According to mTASK, a (100) slab of ZnHgMgS3 [Imm2, #44] (slab thickness = 7.9 Å) has a calculated minimum direct band gap of 2.749 eV.
According to r²SCAN+SOC, a (10-10) slab of Al6PdLa2 [P-3m1, #164] (slab thickness = 10.5 Å) (remark: doubtful: it includes the strain energy of another functional's geometry) has a surface energy γ of 0.94 J/m2.
According to r2SCAN, Ga3InTeSe2S [Pm, #6] (remark: doubtful: it includes the strain energy of another functional's geometry) has an E_f of -0.61 eV atom⁻¹.
At the PBEsol level, neutral antisite magnesium on the zirconium sublattice (Mg(Zr)) (12-fold site) in Zr6MgN [P-1, #2] (calculated in a cell of 24 atoms) shows a density of states N(E) averaged over approximately EF ± 0.4 eV of 0.974 states/eV per atom.
At the vdW-DF-cx level, a neutral copper monovacancy (V(Cu)) (site 2 of 3) in Al4Cu3Ru [P4/mmm, #123] (calculated in a cell of 32 atoms) shows a density of states N(E) averaged over approximately EF ± 0.4 eV of 0.347 states/eV per atom.
According to PBEsol, a nickel-for-platinum substitution (Ni(Pt)) in Pt2IrTi [P4/mmm, #123] (1 out of 16) has a density of states N(E) averaged over approximately EF ± 0.4 eV of 0.513 states/eV per atom.
According to PBEsol, a fluorine-for-oxygen substitution (F(O)) (site 2 of 5) in SiO2 [Cmc21, #36] (1 out of 16) (remark: doubtful: the cell isn't fully relaxed) has a substitution energy E_sub of 3.65 eV.
According to SG4, neutral antisite zirconium on the nickel sublattice (Zr(Ni)) in NiZrGe2 [P4/nmm, #129] (calculated in a cell of 32 atoms) has a density of states N(E) averaged over approximately EF ± 0.4 eV of 0.541 states/eV per atom.
According to PBEsol, In4Ag3Ba [P4/mmm, #123] has a density of states N(E) averaged over approximately EF ± 0.4 eV of 0.431 states/eV per atom.
According to PBEsol, the (010) surface of Ba4SiCl4 [C2/m] (9.3 Å film) has an E_vac − E_VBM of 2.43 eV.
At the PET-MAD-S 1.6 (machine-learned potential) level, a sodium-for-zinc substitution (Na(Zn)) in kesterite-type ZnCu2GeS4 (1 out of 4) shows a substitution energy E_sub of 0.14 eV.
At the RS-DDH level, Y substituting for Nb in Li3NbO4 [I-43m] (1 in 4) shows a calculated widest DOS gap near the Fermi level EF of 3.922 eV, a calculated ε(lowest unoccupied) − ε(highest occupied) of 1.327 eV, a total magnetic moment per cell of 2 μB and a maximum site-projected spin moment of 0.565 μB.